First-principles data

Q: What does PET-OMat-S (machine-learned potential) give for Ge4S2SeTe in Pm (Pm order with 44% unlike pairs) (remark: doubtful: it includes the strain energy of another functional's geometry)?
A: The energy relative to the Pm ordering with 22% unlike pairs is 0.841 meV/atom.

Q: What does AM05 give for BaPbPI in Pmm2?
A: The volume is 47.3 Å3/atom.

Task: estimate the PBEsol result for ordered Si0.25Ge0.75 in Cm.
Answer: volume 22.2 Å3/atom

Q: What does PBEsol give for LiAuB2Si2 in P-3m1?
A: The heat of formation is 0.18 eV per atom.

Task: estimate the PBEsol result for ordered Ta0.5Nb0.5Sb in Imm2.
Answer: volume 20.9 Å3/atom

Q: What does PBEsol give for Sr6GaAs5 in P6_3/mcm?
A: The CBM effective mass is 0.24 mₑ.

Q: What does HSE06@PBE give for InAlO3 in P63/mmc?
A: The calculated direct band gap is 4.078 eV.

Task: estimate the PBEsol result for AuLi3Se2 in Cmme.
Answer: volume 24.7 Å3/atom

Task: estimate the PBEsol result for RhO2 in Fm-3m.
Answer: volume 9.5 Å3/atom

Task: estimate the MACE-MPA-0 (machine-learned potential) result for Ba3ZnP2O in P4/mmm.
Answer: modulus of rigidity (Hill average) 13.26 GPa, modulus of elasticity (Hill average) 35.08 GPa, C11 51.75 GPa, C12 19.45 GPa, C13 11.61 GPa and C33 123.5 GPa

Q: What does PET-OMAD-S (machine-learned potential) give for HfZrW2Mo2 in Imm2?
A: The modulus of rigidity (Hill average) is 61.05 GPa, the modulus of elasticity (Hill average) is 166.0 GPa, the isotropic Poisson ratio (VRH) is 0.359, the v_L (polycrystal) is 4.652 km s⁻¹, the polycrystalline transverse sound velocity is 2.179 km s⁻¹ and the θ_D^el is 279.4 K.

Q: What does TPSS give for AgAl in P-6m2 (+2% biaxial strain in the (0001) plane)?
A: The calculated bandgap is 0.00 eV.

Q: What does PET-OMAD-S (machine-learned potential) give for MoGaAs in I4mm (-0.8% biaxial strain in the (110) plane)?
A: The volume is 14.7 Å3/atom.

Q: What does PET-OMat-S (machine-learned potential) give for IrCu2 in P-3m1?
A: The modulus of rigidity (Hill average) is 82.93 GPa, the modulus of elasticity (Hill average) is 218.9 GPa, the C11 is 371.1 GPa, the C12 is 158.9 GPa, the C13 is 114.5 GPa and the C33 is 317.8 GPa.

Q: What does LDA give for Sn2Se3S in Cm?
A: The volume is 23.7 Å3/atom.

Q: What does PET-OMAD-S (machine-learned potential) give for TaMoN2 in P3m1?
A: The min. optical phonon freq. at Γ (imag. as negative) is 104.0 cm⁻¹.